Calculated properties

DFT-r2SCAN gives Zr2W2N3 (No. 12) (uniaxial strain ∥ [100]: -1.6%) a longest distance from W to its first shell of neighbours of 2.163 Å and a mean transverse strain of 0.466 %.

DFT-HSE06 gives α-WSnO4 a longest distance from W to its first shell of neighbours of 2.145 Å.

DFT-PBEsol predicts that WIrCo2 (No. 63) ((010) plane strained biaxially by -1.6%) has a longest distance from W to its first shell of neighbours of 2.697 Å and a strain normal to the (010) plane of 1.230 %.

DFT-r2SCAN predicts that WMoRuNi (No. 25) (uniaxial strain ∥ [010]: -1.6%) has a longest distance from W to its first shell of neighbours of 2.773 Å and a mean transverse strain of 0.539 %.

DFT-r2SCAN predicts that Nb2MoWPt2Al10 (No. 42) (at p = 5 GPa) has a longest distance from W to its first shell of neighbours of 2.901 Å and a change in volume of -2.882 %.

DFT-r2SCAN predicts that W2Mo2NbCrC6 (Cm) (-2.4% biaxial strain in the (001) plane) has a longest distance from W to its first shell of neighbours of 2.165 Å and a strain normal to the (001) plane of 1.698 %.

DFT-r2SCAN predicts that Nb11W (No. 71) has a longest distance from W to its first shell of neighbours of 2.826 Å.

DFT-r2SCAN gives Ta3W13 (Amm2) (+1% uniaxial strain along [010]) a longest distance from W to its first shell of neighbours of 2.804 Å and a mean transverse strain of -0.298 %.

DFT-r2SCAN gives WNi2Si3 (No. 26) ((100) plane strained biaxially by +1.5%) a longest distance from W to its first shell of neighbours of 2.903 Å and a strain normal to the (100) plane of -1.343 %.

DFT-r2SCAN predicts that V2W2Mo3 (No. 12) ((001) plane strained biaxially by -2.25%) has a longest distance from W to its first shell of neighbours of 2.758 Å and a strain normal to the (001) plane of 2.084 %.

r2SCAN+rVV10 gives ordered Mo0.75W0.25Te2 (No. 44) (uniaxial strain ∥ [100]: -0.8%) a longest distance from W to its first shell of neighbours of 2.726 Å and a mean transverse strain of 0.168 %.

DFT-PBEsol gives WMn2B4 (Immm) (+1.5% biaxial strain in the (010) plane) a longest distance from W to its first shell of neighbours of 2.447 Å and a strain normal to the (010) plane of -1.038 %.

DFT-r2SCAN predicts that WIr5 (No. 38) ((100) plane strained biaxially by +2.4%) has a longest distance from W to its first shell of neighbours of 2.848 Å and a strain normal to the (100) plane of -1.571 %.

DFT-r2SCAN gives W3Mo2Ru3 (No. 6) (at p = 10 GPa) a longest distance from W to its first shell of neighbours of 3.385 Å and a change in volume of -3.082 %.

DFT-r2SCAN predicts that Ta6NbWC4N4 (No. 42) (uniaxial strain ∥ [010]: +1%) has a longest distance from W to its first shell of neighbours of 2.238 Å and a mean transverse strain of -0.227 %.

DFT-r2SCAN predicts that WTiSi2 (No. 31) has a longest distance from W to its first shell of neighbours of 2.561 Å.